Calculated properties

Cu (Fm-3m), cleavage through a sheet of interstitial B in the (111) plane, 4.52 B per nm² or 1 per 4 primitive cells of the plane, neutral cell, cut between atomic planes 2.06 Å apart; r2SCAN meta-GGA; rigid-body separation energy E_sep at a crack opening of 2.2 Å: 3.276 J/m²; ideal work of separation (rigid, fully separated): 3.584 J/m²